Q: What does r²SCAN+rVV10 give for H2O2 precursor or reactant on an unpassivated monoclinic HfO2(001) surface (coverage 0.95 per nm², intact) (remark: the surface is metastable, as it has a lower form; at best metastable, as a reacted form is lower in r2SCAN+rVV10; a bond of the surface opens)?
A: The deformation energy of the substrate is 0.33 eV, the distortion energy of the adsorbate, E_dist,ads is 0.16 eV, the adsorbate-surface interaction energy relative to the deformed fragments is -2.29 eV, the non-local van der Waals contribution to the adsorption energy is -0.18 eV, the zero-point energy change upon adsorption (ΔZPE) is 0.03 eV and the highest-frequency harmonic mode of the adsorbate is 3759 cm^-1.